| compound | symmetry | system | theory | result |
|---|---|---|---|---|
| Sc6MnSb2(0001) surface | P-62m | terminated by Sc3Mn over Sc3Sb2 and, on the other side, terminated by Sc3Sb2 over Sc3Mn | r2SCAN | average surface formation energy 1.28 J/m2; azimuthally averaged mean surface stress (tensile > 0) 1.2 N/m |
| SrPtIn4(010) surface | Cmcm | terminated by In over Sr and, on the other side, terminated by 2 In over In | r2SCAN | average surface formation energy 0.80 J/m2; azimuthally averaged mean surface stress (tensile > 0) 0.2 N/m |
| WRu7(0001) surface | P-6m2 | terminated by 4 Ru over WRu3 and, on the other side, terminated by WRu3 over 4 Ru | r2SCAN | average surface formation energy 2.78 J/m2; azimuthally averaged mean surface stress (tensile > 0) 2.8 N/m |
| ScHfCoIr(111) surface | F-43m | terminated by Sc over Ir and, on the other side, terminated by Co over Hf | r2SCAN | average surface formation energy 2.11 J/m2; azimuthally averaged mean surface stress (tensile > 0) 2.1 N/m |
| LaZrNi2Ge2(10-11) surface | P-3m1 | terminated by Zr over Ni and, on the other side, terminated by Ni over Ge | r2SCAN | average surface formation energy 1.61 J/m2; azimuthally averaged mean surface stress (tensile > 0) 0.7 N/m |
| CeYb3S6(001) surface | P21/m | terminated by S over Yb | r2SCAN+rVV10 | average surface formation energy 0.94 J/m2; azimuthally averaged mean surface stress (tensile > 0) 0.1 N/m |
| PdAuF4(001) surface | C2/c | terminated by F over PdF2 and, on the other side, terminated by Au over F | r2SCAN | average surface formation energy 0.34 J/m2; azimuthally averaged mean surface stress (tensile > 0) 0.8 N/m |
| chalcopyrite copper gallium telluride(101) surface | I-42d | terminated by Cu over Te and, on the other side, terminated by Te over Ga | r2SCAN+rVV10 | average surface formation energy 0.57 J/m2; azimuthally averaged mean surface stress (tensile > 0) 0.2 N/m |
| MgSnAsP(110) surface | Cc | terminated by a half-occupied layer of Mg over As and Mg and, on the other side, terminated by a half-occupied layer of Mg over As and Sn | r2SCAN+rVV10 | average surface formation energy 0.96 J/m2; azimuthally averaged mean surface stress (tensile > 0) 0.7 N/m |
| Ba6Sn2NF(111) surface | Fm-3m | terminated by F over Ba3Sn and, on the other side, terminated by Ba3Sn over N | r2SCAN+rVV10 | average surface formation energy 0.65 J/m2; azimuthally averaged mean surface stress (tensile > 0) 0.2 N/m |
| MnIr2(100) surface | Cm | terminated by Mn over Ir and, on the other side, terminated by Ir over Mn | r2SCAN | average surface formation energy 2.54 J/m2; azimuthally averaged mean surface stress (tensile > 0) 3.1 N/m |
| Ti3SnO8(001) surface | P2 | terminated by O over O and 2 Ti and, on the other side, terminated by 2 O over TiSn | r2SCAN | average surface formation energy 1.39 J/m2; occupied surface-state energy relative to the VBM 0.26 eV; azimuthally averaged mean surface stress (tensile > 0) 0.8 N/m |
| Mg2Rh3Sb2 | R3m | (10-11) surface, ending in half a plane of Mg over Sb and, on the other side, ending in half a plane of Mg over Rh, Sb, Rh, Mg and Rh | r2SCAN | average surface formation energy 1.34 J/m2; azimuthally averaged mean surface stress (tensile > 0) 1.4 N/m |
| Tb2Rh3Sn5(010) surface | Cmc21 | terminated by a half-occupied layer of Tb over Sn | r2SCAN | average surface formation energy 1.07 J/m2; azimuthally averaged mean surface stress (tensile > 0) 0.8 N/m |
| Ca2Sb(103) surface | I4/mmm | terminated by Ca over Ca and Sb and, on the other side, terminated by Ca over Sb | r2SCAN+rVV10 | average surface formation energy 0.91 J/m2; azimuthally averaged mean surface stress (tensile > 0) 0.3 N/m |
| roquesite (copper indium sulfide) | - | (101) surface, terminated by Cu over S and, on the other side, terminated by S over In | r2SCAN | average surface formation energy 0.53 J/m2; azimuthally averaged mean surface stress (tensile > 0) -0.1 N/m |
| Ir5Sn7(101) surface | I4mm | terminated by a half-occupied layer of Sn over 2 Sn and Ir and, on the other side, terminated by a half-occupied layer of Sn over Ir | r2SCAN | average surface formation energy 1.25 J/m2; azimuthally averaged mean surface stress (tensile > 0) 1.0 N/m |
| Ti3AlC(021) surface | Cmcm | terminated by a half-occupied layer of Ti over Ti and, on the other side, terminated by Al over a half-occupied layer of Ti and C | r2SCAN | average surface formation energy 2.41 J/m2; azimuthally averaged mean surface stress (tensile > 0) 1.3 N/m |
| Co3Ga2Al(001) surface | P4/mmm | terminated by a half-occupied layer of Ga over Co and Al and, on the other side, terminated by a half-occupied layer of Ga over Co and Ga | r2SCAN | average surface formation energy 2.39 J/m2; azimuthally averaged mean surface stress (tensile > 0) 2.5 N/m |
| α-uranium oxytetrafluoride(10-10) surface | - | terminated by O over a half-occupied layer of F and U and, on the other side, terminated by a half-occupied layer of F over 2 O | r2SCAN | average surface formation energy 0.22 J/m2; occupied surface-state energy relative to the VBM 0.74 eV; depth of empty surface states below the conduction band minimum 0.13 eV; azimuthally averaged mean surface stress (tensile > 0) 0.5 N/m |
| Be2Si2As3P(11-1) surface | C2 | terminated by BeSiAsP over BeAs and, on the other side, terminated by SiAs over BeAs | r2SCAN | average surface formation energy 1.04 J/m2; depth of empty surface states below the conduction band minimum 0.67 eV; azimuthally averaged mean surface stress (tensile > 0) 0.7 N/m |
| W3B2(110) surface | P4/mbm | terminated by W over 2 W and, on the other side, terminated by B over W2B2 | r2SCAN | average surface formation energy 3.24 J/m2; azimuthally averaged mean surface stress (tensile > 0) 5.3 N/m |
| Zr4GeSi(001) surface | P4/mcc | terminated by GeSi over 4 Zr and, on the other side, terminated by 4 Zr over GeSi | r2SCAN | average surface formation energy 2.12 J/m2; azimuthally averaged mean surface stress (tensile > 0) 1.5 N/m |
| BaNi4O8(01-15) surface | R-3m | terminated by 2 O over 2 Ni and, on the other side, terminated by 2 O over BaNi2 | r2SCAN | average surface formation energy 0.73 J/m2; azimuthally averaged mean surface stress (tensile > 0) 1.4 N/m |